Simulation summary

infinite-layer LaNiO2
functional: HISS
DOS within ~0.2 eV of E_F: 0.040 states/eV per atom
electron spin polarization in an energy window around E_F: 73.18 %
maximum spin magnetic moment on a single atom: 0.999 μ_B

Cd2InVAs4 (space group I-4), biaxially strained by +1.5% in the (001) plane
functional: rSCAN
DOS within ~0.2 eV of E_F: 0.090 states/eV per atom

TiMo2S2Se4 (space group P3m1), uniaxial [1-100] strain of -1%
functional: r2SCAN+D3(BJ)
DOS within ~0.2 eV of E_F: 0.242 states/eV per atom
E(ε) − E(0): 1.103 meV atom⁻¹
uniaxial normal stress (compression negative): -1.630 GPa

VCoGe2 (space group P4/nmm), biaxially strained by +0.5% in the (001) plane
functional: optB88-vdW
DOS within ~0.2 eV of E_F: 0.814 states/eV per atom
E(ε) − E(0): 0.618 meV atom⁻¹
direction-averaged in-plane stress σ_ip (positive for tension): 1.287 GPa

MnFe3CoNi (space group Pm), same cell size and shape as MnFe3PdNi
functional: PBEsol
DOS within ~0.2 eV of E_F: 1.463 states/eV per atom
electron spin polarization in an energy window around E_F: -10.63 %
maximum spin magnetic moment on a single atom: 2.510 μ_B

LaPtGeSi (space group Cmcm)
functional: HSE06
DOS within ~0.2 eV of E_F: 0.301 states/eV per atom

YMnFeGe2 (space group I-4m2), biaxially strained by -0.75% in the (001) plane
functional: r²SCAN
DOS within ~0.2 eV of E_F: 0.554 states/eV per atom
electron spin polarization in an energy window around E_F: -28.69 %
maximum spin magnetic moment on a single atom: 3.490 μ_B

YSc2Au3 (space group P4/mmm)
functional: optB88-vdW
DOS within ~0.2 eV of E_F: 0.732 states/eV per atom

Ru3Ni (space group Pmm2), -1.5% biaxial strain in the (001) plane
functional: rev-vdW-DF2
DOS within ~0.2 eV of E_F: 1.045 states/eV per atom
⟨v_F⟩: 3.389 10⁵ m/s
E(ε) − E(0): 11.16 meV atom⁻¹
direction-averaged in-plane stress σ_ip (positive for tension): -8.887 GPa

NbCo3Al2 (space group P4/mmm)
functional: r²SCAN
DOS within ~0.2 eV of E_F: 0.465 states/eV per atom

Yb2NiPdSb2 (space group P-4m2), same cell size and shape as Yb2PdPtSb2
functional: PBEsol
remark: doubtful: the average over energy may be far from the value at the Fermi level itself, and can even change the other way
DOS within ~0.2 eV of E_F: 4.803 states/eV per atom

YIr2In (space group P6_3/mmc)
functional: BEEF-vdW
DOS within ~0.2 eV of E_F: 1.188 states/eV per atom

Au2InBi2 (space group P2_1/m), +1.6% biaxial (100) strain at constant perpendicular cell length
functional: PBEsol
remark: doubtful
DOS within ~0.2 eV of E_F: 0.367 states/eV per atom

iridium monosilicide (IrSi) (space group P2_1/c), biaxially strained by -2.4% in the (001) plane
functional: BEEF-vdW
DOS within ~0.2 eV of E_F: 0.127 states/eV per atom
E(ε) − E(0): 19.04 meV atom⁻¹
direction-averaged in-plane stress σ_ip (positive for tension): -9.049 GPa

MgHfPtZn (space group P4_2/mmc), +3.6% biaxial (001) strain at constant perpendicular cell length
functional: r²SCAN
DOS within ~0.2 eV of E_F: 0.451 states/eV per atom
E(ε) − E(0): 35.54 meV atom⁻¹
direction-averaged in-plane stress σ_ip (positive for tension): 8.496 GPa

Fe3B2 (space group P4/mbm), external pressure of 6 GPa
functional: TASK
DOS within ~0.2 eV of E_F: 0.366 states/eV per atom
electron spin polarization in an energy window around E_F: -35.20 %
maximum spin magnetic moment on a single atom: 2.656 μ_B

Ti3CoIr2Si3 (space group P3m1), same cell size and shape as Ti3CoNi2Si3
functional: PBEsol
DOS within ~0.2 eV of E_F: 0.788 states/eV per atom

RbAg3F6 (space group Cmmm)
functional: WC
DOS within ~0.2 eV of E_F: 0.420 states/eV per atom

Sc2AgLi (space group Cmcm)
functional: OFR2
DOS within ~0.2 eV of E_F: 1.029 states/eV per atom

MgPt5Pd2 (space group I4/mmm)
functional: PBEsol
DOS within ~0.2 eV of E_F: 1.016 states/eV per atom

TiAuAl (space group P6_3/mmc), biaxially strained by -0.75% in the (10-10) plane
functional: HSE06
DOS within ~0.2 eV of E_F: 0.591 states/eV per atom
E(ε) − E(0): 1.625 meV atom⁻¹
direction-averaged in-plane stress σ_ip (positive for tension): -1.923 GPa

MnPt2Ga (space group Fm-3m)
functional: PBEsol
DOS within ~0.2 eV of E_F: 0.518 states/eV per atom
⟨v_F⟩: 6.085 10⁵ m/s
electron spin polarization in an energy window around E_F: -19.47 %
maximum spin magnetic moment on a single atom: 3.699 μ_B

Fe3GaN (space group Cmcm)
functional: BLYP
DOS within ~0.2 eV of E_F: 0.893 states/eV per atom
electron spin polarization in an energy window around E_F: -47.26 %
maximum spin magnetic moment on a single atom: 1.968 μ_B

FeCo5Ga2 (space group I4/mmm)
functional: rev-vdW-DF2
DOS within ~0.2 eV of E_F: 0.954 states/eV per atom
electron spin polarization in an energy window around E_F: -58.64 %
maximum spin magnetic moment on a single atom: 2.668 μ_B